{"compound": "α-CaF2", "system": "oxygen at the fluorine position (OF), ground-state configuration in each charge state", "method": "HSE", "remark": "the supercell may bias an open shell's anisotropy; not checked against measurements", "slope of the formation energy with tensile biaxial strain in the (001) plane (charge 0, minimum over orientations) [meV/%]": -60, "slope of the formation energy with tensile biaxial strain in the (001) plane (charge 0, maximum over orientations) [meV/%]": 3, "slope of the formation energy with tensile strain under uniaxial stress along [110] (charge 0, minimum over orientations) [meV/%]": -16, "slope of the formation energy with tensile strain under uniaxial stress along [110] (charge 0, maximum over orientations) [meV/%]": 1}
{"compound": "monoclinic HfO2", "system": "nickel at the hafnium position (NiHf), ground-state configuration in each charge state", "method": "DD-r²SCAN", "remark": "the supercell may bias an open shell's anisotropy; not checked against measurements", "slope of the formation energy with tensile biaxial strain in the (001) plane (charge -2, Fermi level at the valence band top) [meV/%]": -29, "slope of the formation energy with tensile strain under uniaxial stress along [100] (charge -2, Fermi level at the valence band top) [meV/%]": -99}
{"compound": "alpha-Al2O3", "system": "copper at the aluminum position (CuAl), ground-state configuration in each charge state", "method": "DD-r²SCAN", "remark": "the supercell may bias an open shell's anisotropy; not checked against measurements", "slope of the formation energy with tensile biaxial strain in the (001) plane (charge 0) [meV/%]": -53, "slope of the formation energy with tensile strain under uniaxial stress along [100] (charge 0) [meV/%]": -19}
{"compound": "cubic In2O3", "system": "fluorine in an interstitial position (F(i)), ground-state configuration in each charge state", "method": "HSE", "remark": "the same atoms are lower as another defect; the supercell may bias an open shell's anisotropy; not checked against measurements", "slope of the formation energy with tensile biaxial strain in the (001) plane (charge +1, Fermi level at the valence band top, minimum over orientations) [meV/%]": -184, "slope of the formation energy with tensile biaxial strain in the (001) plane (charge +1, Fermi level at the valence band top, maximum over orientations) [meV/%]": -31, "slope of the formation energy with tensile strain under uniaxial stress along [110] (charge +1, Fermi level at the valence band top, minimum over orientations) [meV/%]": -79, "slope of the formation energy with tensile strain under uniaxial stress along [110] (charge +1, Fermi level at the valence band top, maximum over orientations) [meV/%]": 7}
{"compound": "beta-Ga2O3", "space_group": "C2/m", "system": "Os on Ga's site, in its lowest form at each charge", "method": "r²SCAN", "remark": "the supercell may bias an open shell's anisotropy; not checked against measurements", "slope of the formation energy with tensile biaxial strain in the (001) plane (charge +1, Fermi level at the valence band top) [meV/%]": -66, "slope of the formation energy with tensile strain under uniaxial stress along [100] (charge +1, Fermi level at the valence band top) [meV/%]": 9}
{"compound": "ZnGaInO4", "space_group": "P2/m, #10", "system": "vacancy–tin complex (VIn–SnIn), no cation disorder, lowest-energy defect geometry at each charge", "method": "HSEsol", "remark": "the supercell may bias an open shell's anisotropy; not checked against measurements", "slope of the formation energy with tensile biaxial strain in the (001) plane (charge -1, Fermi level at the valence band top) [meV/%]": 54, "slope of the formation energy with tensile strain under uniaxial stress along [100] (charge -1, Fermi level at the valence band top) [meV/%]": 24}
{"compound": "ordered Hf0.5Zr0.5O2", "space_group": "Pc, #7", "system": "silicon–nitrogen complex (SiHf–NO), chemically ordered alloy, most stable configuration at every charge state", "method": "DD-r²SCAN", "remark": "the supercell may bias an open shell's anisotropy; not checked against measurements", "slope of the formation energy with tensile biaxial strain in the (001) plane (charge +2, Fermi level at the valence band top) [meV/%]": -75, "slope of the formation energy with tensile strain under uniaxial stress along [100] (charge +2, Fermi level at the valence band top) [meV/%]": -108}
{"compound": "quartz (SiO2)", "space_group": "P3221, #154", "system": "vacancy–arsenic complex (VO–AsSi), ground-state configuration in each charge state", "method": "r²SCAN", "remark": "the supercell may bias an open shell's anisotropy; not checked against measurements", "slope of the formation energy with tensile biaxial strain in the (001) plane (charge 0) [meV/%]": 10, "slope of the formation energy with tensile strain under uniaxial stress along [100] (charge 0, minimum over orientations) [meV/%]": -1, "slope of the formation energy with tensile strain under uniaxial stress along [100] (charge 0, maximum over orientations) [meV/%]": 9}
{"compound": "hafnon (HfSiO4)", "system": "silicon on the hafnium site (SiHf), ground-state configuration in each charge state", "method": "DD-r²SCAN", "remark": "the supercell may bias an open shell's anisotropy; not checked against measurements", "slope of the formation energy with tensile biaxial strain in the (001) plane (charge -1, Fermi level at the valence band top) [meV/%]": -20, "slope of the formation energy with tensile strain under uniaxial stress along [100] (charge -1, Fermi level at the valence band top, minimum over orientations) [meV/%]": -36, "slope of the formation energy with tensile strain under uniaxial stress along [100] (charge -1, Fermi level at the valence band top, maximum over orientations) [meV/%]": 17}
{"compound": "hexagonal La2O3", "space_group": "P-3m1", "system": "Ni on La's site, in its lowest form at each charge", "method": "DD-r²SCAN", "remark": "the supercell may bias an open shell's anisotropy; not checked against measurements", "slope of the formation energy with tensile biaxial strain in the (001) plane (charge -2, Fermi level at the valence band top) [meV/%]": -125, "slope of the formation energy with tensile strain under uniaxial stress along [100] (charge -2, Fermi level at the valence band top, minimum over orientations) [meV/%]": -40, "slope of the formation energy with tensile strain under uniaxial stress along [100] (charge -2, Fermi level at the valence band top, maximum over orientations) [meV/%]": -12}
{"compound": "beta-Si3N4", "system": "silver in an interstitial position (Ag(i)), ground-state configuration in each charge state", "method": "DD-r²SCAN", "remark": "the supercell may bias an open shell's anisotropy; not checked against measurements", "slope of the formation energy with tensile biaxial strain in the (001) plane (charge 0) [meV/%]": -198, "slope of the formation energy with tensile strain under uniaxial stress along [100] (charge 0) [meV/%]": -57}
{"compound": "Si2N2O", "space_group": "Cmc21, #36", "system": "cobalt at the silicon position (CoSi), ground-state configuration in each charge state", "method": "r²SCAN", "remark": "the supercell may bias an open shell's anisotropy; not checked against measurements", "slope of the formation energy with tensile biaxial strain in the (001) plane (charge 0) [meV/%]": -101, "slope of the formation energy with tensile strain under uniaxial stress along [100] (charge 0) [meV/%]": -50}
{"compound": "MgO", "system": "manganese at the magnesium position (MnMg), ground-state configuration in each charge state", "method": "HSE", "remark": "the supercell may bias an open shell's anisotropy; not checked against measurements", "slope of the formation energy with tensile biaxial strain in the (001) plane (charge +1, Fermi level at the valence band top, minimum over orientations) [meV/%]": -39, "slope of the formation energy with tensile biaxial strain in the (001) plane (charge +1, Fermi level at the valence band top, maximum over orientations) [meV/%]": 53, "slope of the formation energy with tensile strain under uniaxial stress along [110] (charge +1, Fermi level at the valence band top, minimum over orientations) [meV/%]": -19, "slope of the formation energy with tensile strain under uniaxial stress along [110] (charge +1, Fermi level at the valence band top, maximum over orientations) [meV/%]": 25}
{"compound": "monoclinic ZrO2", "space_group": "P21/c", "system": "Cr on Zr's site, in its lowest form at each charge", "method": "HSE", "remark": "the supercell may bias an open shell's anisotropy; not checked against measurements", "slope of the formation energy with tensile biaxial strain in the (001) plane (charge -1, Fermi level at the valence band top) [meV/%]": 68, "slope of the formation energy with tensile strain under uniaxial stress along [100] (charge -1, Fermi level at the valence band top) [meV/%]": -19}
{"compound": "alpha-quartz GeO2", "space_group": "P3121", "system": "N on O's site, in its lowest form at each charge", "method": "HSE", "remark": "the supercell may bias an open shell's anisotropy; not checked against measurements", "slope of the formation energy with tensile biaxial strain in the (001) plane (charge 0) [meV/%]": -7, "slope of the formation energy with tensile strain under uniaxial stress along [100] (charge 0, minimum over orientations) [meV/%]": -14, "slope of the formation energy with tensile strain under uniaxial stress along [100] (charge 0, maximum over orientations) [meV/%]": 5}
{"compound": "cubic Y2O3", "space_group": "Ia-3, #206", "system": "nickel at the yttrium position (NiY), ground-state configuration in each charge state", "method": "HSE", "remark": "the supercell may bias an open shell's anisotropy; not checked against measurements", "slope of the formation energy with tensile biaxial strain in the (001) plane (charge 0, minimum over orientations) [meV/%]": 79, "slope of the formation energy with tensile biaxial strain in the (001) plane (charge 0, maximum over orientations) [meV/%]": 155, "slope of the formation energy with tensile strain under uniaxial stress along [110] (charge 0, minimum over orientations) [meV/%]": 10, "slope of the formation energy with tensile strain under uniaxial stress along [110] (charge 0, maximum over orientations) [meV/%]": 114}
{"compound": "rhombohedral perovskite AlLaO3", "system": "nitrogen at the oxygen position (NO), ground-state configuration in each charge state", "method": "HSE", "remark": "rough, as the host's stress is far from linear; the supercell may bias an open shell's anisotropy; not checked against measurements", "slope of the formation energy with tensile biaxial strain in the (001) plane (charge 0) [meV/%]": -52, "slope of the formation energy with tensile strain under uniaxial stress along [100] (charge 0, minimum over orientations) [meV/%]": -54, "slope of the formation energy with tensile strain under uniaxial stress along [100] (charge 0, maximum over orientations) [meV/%]": 20}
{"compound": "zircon (ZrSiO4)", "system": "lanthanum at the zirconium position (LaZr), ground-state configuration in each charge state", "method": "DD-r²SCAN", "remark": "the supercell may bias an open shell's anisotropy; not checked against measurements", "slope of the formation energy with tensile biaxial strain in the (001) plane (charge +1, Fermi level at the valence band top) [meV/%]": -348, "slope of the formation energy with tensile strain under uniaxial stress along [100] (charge +1, Fermi level at the valence band top, minimum over orientations) [meV/%]": -186, "slope of the formation energy with tensile strain under uniaxial stress along [100] (charge +1, Fermi level at the valence band top, maximum over orientations) [meV/%]": -145}
{"compound": "tetragonal rutile SnO2", "system": "gallium at the tin position (GaSn), ground-state configuration in each charge state", "method": "HSE", "remark": "the supercell may bias an open shell's anisotropy; not checked against measurements", "slope of the formation energy with tensile biaxial strain in the (001) plane (charge +1, Fermi level at the valence band top) [meV/%]": 12, "slope of the formation energy with tensile strain under uniaxial stress along [100] (charge +1, Fermi level at the valence band top) [meV/%]": 2}